DFT results

HSE06 gives Ir(Zr) in a-O66.67Zr33.33 (mean over sites) (remark: this method failed its lab check; a learned potential made the glass) a (-2/-3) charge transition level above the VBM of 3.49 eV, a (-2/-3) charge transition level below the CBM of 1.72 eV, a (+1/-1) charge transition level above the VBM of 2.14 eV, a (+1/-1) charge transition level below the CBM of 3.07 eV, a (-1/-3) charge transition level above the VBM of 3.53 eV and a (-1/-3) charge transition level below the CBM of 1.68 eV.
HSE06 gives Na(i) in a-O60La20Al20 (mean over sites) (remark: this method failed its lab check; a learned potential made the glass) a (+1/0) charge transition level above the VBM of 4.72 eV and a (+1/0) charge transition level below the CBM of 0.54 eV.
r²SCAN predicts that Pb on Si's site in amorphous Si3N4 (mean over sites) (remark: the same calculation in HSE06 failed its lab check in oxides; a learned potential made the glass) has a (+1/0) charge transition level above the VBM of -0.05 eV, a (0/-1) charge transition level above the VBM of 1.17 eV, a (-1/-2) charge transition level above the VBM of 1.18 eV and a (0/-2) charge transition level above the VBM of 1.18 eV.
HSE06 predicts that V(N) in a-O45.45Si36.36N18.18 (mean over sites) (remark: this method failed its lab check in oxides; a learned potential made the glass; HSE06 spreads holes too much in silica) has a (+1/0) charge transition level above the VBM of 2.77 eV, a (+1/0) charge transition level below the CBM of 2.69 eV, a (0/-1) charge transition level above the VBM of 3.22 eV, a (0/-1) charge transition level below the CBM of 2.24 eV, a (+1/-1) charge transition level above the VBM of 2.99 eV and a (+1/-1) charge transition level below the CBM of 2.46 eV.
HSE06 gives S on O's site in amorphous Al2O3 (mean over sites) (remark: this method failed its lab check; a learned potential made the glass; the carrier often lies away from the defect; often metastable) a (0/-1) charge transition level above the VBM of 5.46 eV and a (0/-1) charge transition level below the CBM of 0.00 eV.
HSE06 predicts that H(i) in a-Si40N40O20 (mean over sites) (remark: this method failed its lab check in oxides; a learned potential made the glass; the carrier often lies away from the defect) has a (+1/0) charge transition level above the VBM of 3.31 eV and a (+1/0) charge transition level below the CBM of 1.37 eV.
r²SCAN predicts that Na(i) in a-O62.5Al25Hf12.5 (mean over sites) (remark: the same calculation in HSE06 failed its lab check; a learned potential made the glass) has a (+1/0) charge transition level above the VBM of 4.29 eV.
r²SCAN predicts that Mo(Sn) in a-O66.67Sn33.33 (mean over sites) (remark: the same calculation in HSE06 failed its lab check; a learned potential made the glass; only 1 of 6 sites gave a value) has a (0/-1) charge transition level above the VBM of 2.15 eV and a (+1/-1) charge transition level above the VBM of 2.08 eV.